First-principles data

gaseous Hf(CH3O)3(HCHO)
functional: ωB97X-D3(BJ)
dipole moment: 1.38 D

gaseous InS, name: indium monosulfide
functional: ωB97M-V without VV10//ωB97X-D3(BJ)
dipole moment: 4.34 D

isolated He⁰–W⁰ atom pair, lowest electronic state found, positive when W carries the partial positive charge
functional: scalar-relativistic r²SCAN
dipole moment (0.35 Å apart): 0.75 D
dipole moment (0.4 Å apart): 0.90 D
dipole moment (0.45 Å apart): 1.05 D
dipole moment (0.5 Å apart): 1.20 D
dipole moment (0.6 Å apart): 1.04 D
dipole moment (0.7 Å apart): 1.21 D

gaseous Fe(CO)2(NO), name: dicarbonyl(nitrosyl)iron
functional: ωB97M-V without VV10//ωB97X-D3(BJ)
remark: spin-contaminated
dipole moment: 2.37 D

isolated Ge⁰–Pd⁰ atom pair, lowest electronic state found, positive when Pd carries the partial positive charge
functional: scalar-relativistic r²SCAN
dipole moment (0.3 Å apart): -2.34 D
dipole moment (0.35 Å apart): -0.96 D
dipole moment (0.4 Å apart): 0.34 D
dipole moment (0.45 Å apart): 2.67 D
dipole moment (0.5 Å apart): -2.03 D
dipole moment (0.6 Å apart): -2.10 D

gaseous Sc(SiMe3)3
functional: PBE0-D3(BJ)
dipole moment: 3.59 D
HOMO energy: -5.55 eV
theoretical HOMO-LUMO gap: 3.55 eV
zero-point energy: 870.9 kJ/mol
standard entropy at 298 K: 722 J/(mol K)
harmonic wavenumber of the strongest infrared band: 846 cm-1

gaseous ZnCl2(OMe2), name: dichloro(dimethyl ether)zinc
functional: ωB97M-V without VV10//ωB97X-D3(BJ)
dipole moment: 5.69 D

gaseous Nb(dmamp)2(NtBu)Cl, from the crystal with space group P21/c, 4 formula units per primitive cell, hypothetical packing copied from the Ta analogue
functional: rev-vdW-DF2
dipole moment: 3.53 D
mean Nb-Cl bond length: 2.431 Å
mean Nb-N bond length: 2.293 Å
mean Nb-O bond length: 1.958 Å

isolated Ga⁰–In⁰ atom pair, lowest electronic state found, positive when In carries the partial positive charge
functional: scalar-relativistic r²SCAN
dipole moment (1.3 Å apart): -0.05 D
dipole moment (1.4 Å apart): 0.04 D
dipole moment (1.5 Å apart): 0.11 D
dipole moment (1.6 Å apart): 0.17 D
dipole moment (1.8 Å apart): 0.28 D
dipole moment (2 Å apart): 0.36 D

gaseous Ti(dme)Cl4, from the crystal with space group I-42d, 4 formula units per primitive cell
functional: rev-vdW-DF2
dipole moment: 7.24 D
mean Ti-Cl bond length: 2.257 Å
mean Ti-O bond length: 2.286 Å

isolated Cu⁰–Rb⁰ atom pair, lowest electronic state found, positive when Rb carries the partial positive charge
functional: scalar-relativistic r²SCAN
dipole moment (2 Å apart): 6.44 D
dipole moment (2.2 Å apart): 6.76 D
dipole moment (2.4 Å apart): 7.18 D

isolated Cd⁰–Hf⁰ atom pair, lowest electronic state found, positive when Hf carries the partial positive charge
functional: scalar-relativistic r²SCAN
dipole moment (0.9 Å apart): 4.11 D
dipole moment (1 Å apart): 4.20 D
dipole moment (1.1 Å apart): 4.36 D
dipole moment (1.2 Å apart): 4.53 D
dipole moment (1.3 Å apart): 3.21 D
dipole moment (1.4 Å apart): 3.37 D

gaseous MnCp(CO)2(PMe3)
functional: PBE0-D3(BJ)
dipole moment: 4.18 D
HOMO energy: -5.88 eV
theoretical HOMO-LUMO gap: 5.48 eV
zero-point energy: 573.8 kJ/mol
standard entropy at 298 K: 519 J/(mol K)
harmonic wavenumber of the strongest infrared band: 1996 cm-1

gaseous Sb4O6 (SMILES [O]1[Sb]2[O][Sb]3[O][Sb]1[O][Sb]([O]2)[O]3), from the crystal with space group Fd-3m, 2 formula units per primitive cell
functional: rev-vdW-DF2
dipole moment: 0.03 D
lowest harmonic wavenumber: 118 cm-1
mean Sb-O bond length: 1.982 Å

isolated P⁰–Sb⁰ atom pair, lowest electronic state found, positive when Sb carries the partial positive charge
functional: scalar-relativistic r²SCAN
dipole moment (2.2 Å apart): 1.44 D

gaseous RhF6
functional: ωB97X-D3(BJ)
dipole moment: 0.00 D

isolated F⁰–Mn⁰ atom pair, lowest electronic state found, positive when Mn carries the partial positive charge
functional: scalar-relativistic r²SCAN
dipole moment (0.125 Å apart): -1.97 D
dipole moment (0.15 Å apart): -0.84 D
dipole moment (0.2 Å apart): 2.20 D
dipole moment (0.25 Å apart): 2.48 D
dipole moment (0.3 Å apart): 2.05 D
dipole moment (0.35 Å apart): 1.30 D

gaseous Rh(MeCp)(CO)2
functional: PBE0-D3(BJ)
dipole moment: 3.10 D
HOMO energy: -5.96 eV
theoretical HOMO-LUMO gap: 4.92 eV
zero-point energy: 338.6 kJ/mol
standard entropy at 298 K: 437 J/(mol K)
harmonic wavenumber of the strongest infrared band: 2140 cm-1

gaseous CaCp2
functional: PBE0-D3(BJ)
dipole moment: 0.06 D
HOMO energy: -6.33 eV
theoretical HOMO-LUMO gap: 5.65 eV
zero-point energy: 436.7 kJ/mol
standard entropy at 298 K: 405 J/(mol K)
harmonic wavenumber of the strongest infrared band: 780 cm-1

gaseous CrO2H2, name: dihydridodioxochromium
functional: ωB97M-V without VV10//ωB97X-D3(BJ)
dipole moment: 2.08 D

gaseous Al(C2H5)Cl2
functional: PBE0-D3(BJ)
dipole moment: 2.18 D
HOMO energy: -8.32 eV
theoretical HOMO-LUMO gap: 7.40 eV
zero-point energy: 178.4 kJ/mol
standard entropy at 298 K: 368 J/(mol K)

gaseous ZnC18H36N2S4, the monomer of Zn2(C9H18NS2)4 (C9H18NS2 has SMILES CCCCN(CCCC)C(=S)[S-]), from the crystal with space group P21/c, 4 formula units per primitive cell, an ordered model of a disordered crystal
functional: rev-vdW-DF2
dipole moment: 0.00 D

an isolated pair of neutral W and Hg atoms, lowest electronic state found, positive if the Hg end is positive
functional: scalar-relativistic r²SCAN
dipole moment (0.45 Å apart): -1.94 D
dipole moment (0.5 Å apart): -2.15 D
dipole moment (0.6 Å apart): -3.74 D
dipole moment (0.7 Å apart): -4.93 D
dipole moment (0.8 Å apart): -0.57 D
dipole moment (0.9 Å apart): -0.34 D

isolated As⁰–Sr⁰ atom pair, lowest electronic state found, positive when Sr carries the partial positive charge
functional: scalar-relativistic r²SCAN
dipole moment (0.3 Å apart): 0.94 D
dipole moment (0.35 Å apart): -0.92 D
dipole moment (0.4 Å apart): 1.09 D
dipole moment (0.45 Å apart): 2.17 D
dipole moment (0.5 Å apart): 1.85 D
dipole moment (0.6 Å apart): 2.75 D